Simulation summary

Task: estimate the r2SCAN-D4/SMD//B3LYP-D4 result for wet-chemical Si-H bond oxidation by aqueous H2O2 in a Si(SiH3)2(OH)-H cluster representing silicon (alternative to the lowest reaction path found, via single-step oxidation, 3 extra explicit waters, c(etchant) = 1 mol/L) (remark: this method missed its lab check).
Answer: Gibbs free energy barrier at 25 °C (largest rise from the reactants or any preceding minimum) 84.9 kJ mol⁻¹

Q: What does ωB97M-V/C-PCM//B3LYP-D4 give for HF attack on an Y(OH)2(H2O)-OY(OH)2(H2O) cluster representing Y2O3 with Y–O bond rupture in aqueous medium (pathway with the entering group first bound to the metal, at 1 M etchant with 3 more explicit waters) (remark: this method missed its lab check; the metal has fewer neighbors than in many solids, so may react far more easily than its film; the metal may hold too few waters; ωB97M-V's barriers on metals are below measured ones; forms with a further bridge, which can be much lower, were left out)?
A: The Gibbs free energy barrier at 25 °C (largest rise from the reactants or any preceding minimum) is 66.7 kJ mol⁻¹ and the log10 k (Eyring, per bond, k in s⁻¹, 25 °C, 1 M etchant) is 1.1.

Task: estimate the LC-ωPBE-D3(BJ)/SMD//B3LYP-D4 result for aqueous-phase rupture of the Si–O linkage by HF in aluminum silicate modeled as the cluster Si(OH)3-OAl(OH)2(H2O) (explicit solvation by 3 further H2O, 1 mol dm⁻³ etchant, associative mechanism as an alternative to the lowest route found) (remark: this method missed its lab check; the metal has fewer neighbors than in many solids, so may react far more easily than its film; the metal may hold too few waters; forms with a further bridge, which can be much lower, were left out).
Answer: Gibbs free energy barrier at 25 °C (largest rise from the reactants or any preceding minimum) 71.8 kJ mol⁻¹

Q: What does LC-ωPBE-D3(BJ)/SMD//B3LYP-D4 give for the aqueous cleavage of the Zn-O bond of Zn(OH)(H2O)2-OSn(OH)3 (a cluster model of an oxide of In, Ga, Zn or Sn, such as IGZO or ITO) by HF with H3O⁺ (1 M pre-complexed etchant, +3 explicit H2O, new metal-ligand bond forms first) (remark: this method missed its lab check; the metal has fewer neighbors than in many solids, so may react far more easily than its film; the metal may hold too few waters; ωB97M-V's barriers on metals are below measured ones; forms with a further bridge, which can be much lower, were left out)?
A: The Gibbs free energy barrier at 25 °C (largest rise from the reactants or any preceding minimum) is 17.0 kJ mol⁻¹ and the log10 k (Eyring, per bond, k in s⁻¹, 25 °C, 1 M preassociated etchant) is 9.8.